DFT results

formula & space group & theory & result \\
\hline
NiO2F & C2221 & HSE & density of states within about 0.2 eV of the Fermi energy 0.363 states/eV per atom \\
Ba2In3Ge & R-3m & GGA-PBEsol & density of states within about 0.2 eV of the Fermi energy 0.447 states/eV per atom; shear modulus (VRH average) 27.40 GPa; Young's modulus E in the Hill approximation 67.39 GPa; C11 81.27 GPa; C12 24.55 GPa; C13 23.37 GPa \\